Computed values

crystal, space group, system, functional, remark, result
orthorhombic WMoIrPt, Pmm2, -1% strain applied along the [001] axis, LDA (VWN), -, density of states within about 0.2 eV of the Fermi level 0.516 states/eV per atom; mean Fermi velocity 5.292 10⁵ m/s
hexagonal V6AlSb, P-6m2, 7.5 GPa, r2SCAN, -, density of states within about 0.2 eV of the Fermi level 1.062 states/eV per atom
Hg2AuBi, F-43m, -, revPBE, "doubtful: the k-mesh, or the interpolation on it, may be too coarse", density of states within about 0.2 eV of the Fermi level 0.519 states/eV per atom; mean Fermi velocity 7.846 10⁵ m/s
trigonal Pt3SSe5, P3m1, -1.5% strain applied along the [11-20] axis, PBE+D3(BJ), -, "density of states within about 0.2 eV of the Fermi level 0.213 states/eV per atom; energy relative to the unstrained cell 1.904 meV/atom; uniaxial stress, positive in tension -2.047 GPa"
tetragonal Cu2TlSe2, I4/mmm, -, PBEsol, -, density of states within about 0.2 eV of the Fermi level 0.448 states/eV per atom
Ge5C3, P3m1, -, LDA, -, density of states within about 0.2 eV of the Fermi level 0.320 states/eV per atom
tetragonal GeInGaS4, I-4m2, -, r2SCAN, -, density of states within about 0.2 eV of the Fermi level 0.157 states/eV per atom
diamond-cubic Ge, Fd-3m, -, PBE, -, density of states within about 0.2 eV of the Fermi level 0.029 states/eV per atom
tetragonal Pb2SbTaO6, P4/mmm, 8 GPa, PBE, -, density of states within about 0.2 eV of the Fermi level 0.202 states/eV per atom
orthorhombic Pt2GeSi, Pmc2_1, +1% biaxial strain parallel to (001), PBEsol, -, density of states within about 0.2 eV of the Fermi level 0.264 states/eV per atom
orthorhombic NbCd, Pmma, -, r2SCAN, -, density of states within about 0.2 eV of the Fermi level 0.725 states/eV per atom; mean Fermi velocity 3.927 10⁵ m/s
B2 RuGa, -, -, r2SCAN, -, density of states within about 0.2 eV of the Fermi level 0.856 states/eV per atom; mean Fermi velocity 4.962 10⁵ m/s; shear modulus (Hill average) 102.7 GPa; Young's modulus (Hill average) 267.8 GPa; elastic constant C11 332.1 GPa; elastic constant C12 175.0 GPa